| Compound | Symmetry | Case | Theory | Remark | Result |
|---|---|---|---|---|---|
| Sr₂NaO₂Br | R3̄m | - | DFT-r2SCAN | - | density 3.623 g/cm³; mean distance to the nearest neighbour 2.426 Å; lattice constant a 3.927 Å; lattice constant c 31.94 Å; mean distance from the Na site to its 2 nearest neighbours 2.157 Å |
| SrLaPS | R3m | - | DFT-r2SCAN | - | electron effective mass 0.39 electron masses |
| LiBaAs | P4/nmm | - | SevenNet-l3i5 (machine-learned potential) | - | formation energy -1.00 eV per atom |
| ilmenite-type CdSnO₃ | - | - | r2SCAN+D3(BJ)-ATM | - | formation energy -1.68 eV per atom |
| SrMg₂P₂ | I4/mmm | - | DFT-PBEsol | doubtful | static dielectric constant 34.2 |
| SrLiCu₂ | R3̄m | - | DFT-PBEsol | - | volume 20.5 Å³ per atom |
| ScNbSe₄ | P2/c | - | SevenNet-l3i5 (machine-learned potential) | - | lowest optical phonon at the zone centre (negative if imaginary) -28.23 cm⁻¹ |
| ZrRhAl5 | P4/mmm | - | r2SCAN-L | - | volume 16.8 Å³ per atom |
| Y₃ScPt₄Sb₄ | P4̄3m | - | DFT (LDA) | - | transverse speed of sound in a polycrystal 2.395 km/s; elastic Debye temperature 284.0 K |
| NbIn3 | I4/mmm | - | DFT-HSE06 | - | bulk modulus 105 GPa |
| B4P2BiSb | P-4m2 | - | DFT-HSE06 | - | volume 14.9 Å³ per atom |
| RbKAuAs | Ama2 | at 1.5 GPa | DFT-r2SCAN | - | lattice constant a 6.187 Å; lattice constant b 7.618 Å; lattice constant c 9.993 Å; density 5.590 g/cm³; mean distance to the nearest neighbour 2.940 Å; shortest distance from Au to its first shell of neighbours 2.499 Å |